Calculated properties

dissociation of adsorbed SiCl3OC(CH3)(CHC(CH3)(O)) into adsorbed SiCl2OC(CH3)(CHC(CH3)(O)) and an adsorbed Cl atom on the Co/Si-terminated (110) surface of CoSi2 was studied in harmonic transition-state theory on rev-vdW-DF2 (remark: this method missed its lab check on barriers; DFT didn't follow the whole path), where its lg(k_rev/s⁻¹) at 300 °C, site-normalised, unit coverages equals 0.4 and its log10 of the fraction of gas-phase collisions with the surface that lead to reaction at 300 °C equals 0.0.
The P_Si–Y_Zr complex in zirconium silicate [I4_1/amd] (minimum-energy configuration at every charge state) was studied in HSEsol (remark: the pair may not be bound; not checked against measurements), where its relaxation volume in charge state -2 with the Fermi level at the valence band maximum equals 13.2 Å^3, its relaxation volume in charge state -2 with the Fermi level at the conduction band minimum equals 5.1 Å^3, its strain derivative of the defect formation energy, dE_f/dε, for biaxial tension in the (001) plane, q = -2, EF at the VBM equals -177 meV/%, its lowest slope of formation energy vs. tensile strain among defect orientations, uniaxial stress along [100], charge -2, Fermi level at the valence band maximum equals -87 meV/% and its maximum strain derivative of the defect formation energy over orientations, uniaxial tension along [100], charge state -2, Fermi level at the VBM equals -80 meV/%.
atomic H adsorbed on Al/Sc-terminated Al3Sc(111) precovered with 5.2 I per nm² (1.16 nm² cell) was studied in optB88-vdW//rev-vdW-DF2 (remark: the same calculation in rev-vdW-DF2 missed its lab check on clean surfaces), where its reaction energy of formation from gaseous H2 equals -0.32 eV and its adsorption energy relative to that on the clean surface (positive = destabilized) equals 0.11 eV.
Within r²SCAN, an O atom (bonded to 3 In; 3.15 Å from the defect) at an O vacancy (charge +2; the missing O was bonded to 4 In; nearest metals In at 2.2 Å, In at 2.5 Å, In at 2.5 Å, In at 2.6 Å and In at 3.1 Å) in amorphous In-Ga-Zn oxide (In:Ga:Zn = 4:1:1) (remark: not checked against measurements; a learned potential made the glass; without the cell's charged background, about 0.2 eV higher per unit of positive charge; with the core hole its sign may differ) is found to have an initial-state O 1s core-level shift (CLS) from the mean O binding energy in the defect-free film of 0.72 eV and an initial-state O 1s core-level shift (CLS) from the same atom's binding energy in the pristine structure of 0.30 eV.
Within PBE0-D3(BJ)/SMD//B3LYP-D4 with 12 explicit outer waters, the reaction [Rh(H2O)6]³⁺ + C2H4NO2⁻ ⇌ [Rh(C2H4NO2)(H2O)4]²⁺ + 2 H2O in aqueous solution (ligand, in any protonation state: glycinate) (remark: the same calculation in ωB97M-V/SMD missed its lab check; the method's mean absolute error on like measurements is 3.3 log units; a structure keeps a stray imaginary mode) is found to have a base-10 logarithm of the binding constant K at 25 °C of 19.2.
The reaction O(g) → O(surface) on Ge(100)-(2×1):Cl (one Cl per dimer atom) with 12.5 O per nm² adsorbed (surface area of 1.28 nm² per cell) was studied in HSE06//r2SCAN+rVV10 (remark: r2SCAN+rVV10 missed its lab check on metals; a rebuilt layer, which a real surface needn't reach), where its cumulative average reaction energy up to this coverage, starting from zero equals -5.10 eV.
Within HISS, a complex of added bromine and a trivalent silicon center (back-bonded to three C) near the interface in SiO2-covered polar-face 4H-SiC (at a depth of 0.8 Å in 4H-SiC, measured from interface 1 between its Si face (0001) and SiO2) (remark: one site in one model; shallow levels aren't counted; a lower structure may be missing; its depth differs with its charge) is found to have a stable charge state across the 4H-SiC band gap of 0.00 e.
O on C's site next to Ti on Si's site in 4H-SiC [P63mc] (4H polytype, charge -1, spin 1/2, on the hexagonal site of C and the quasi-cubic site of Si, about Cs symmetry, nucleus: O with 2 Si at 1.68 Å and 1 Ti at 2.04 Å, part of the defect, 2.04 Å from the atom with the most spin) was studied in HSE, where its ¹⁷O isotropic hyperfine coupling constant equals 10.2 MHz, its ¹⁷O anisotropic hfi parameter (A∥ − a)/2 equals 0.65 MHz, its spin-up minus spin-down electron count in the atom's Voronoi cell equals 0.002 electrons, its s-orbital spin population in the atom's PAW sphere equals -0.001 electrons and its spin-up minus spin-down p occupation in the atom's PAW sphere equals -0.006 electrons.